Calculated properties

compound  space group  system  theory  result
U2Si  C2/m, no. 12  -  DFT (r2SCAN)  calculated density 14.29 g cm⁻³; E_coh 5.52 eV atom⁻¹; DOS at EF 1.27 per eV per atom
titanium(IV) bromide  P2/c, no. 13  spin-restricted  DFT (PBE)  theoretical VBM–CBM gap 1.92 eV
LiInI2  I4/mcm, no. 140  -  r2SCAN+rVV10  magnetization M 0.00 μB per atom
VCr4  I4/m, no. 87  spin-restricted  DFT (PBE)  formation energy -0.05 eV atom⁻¹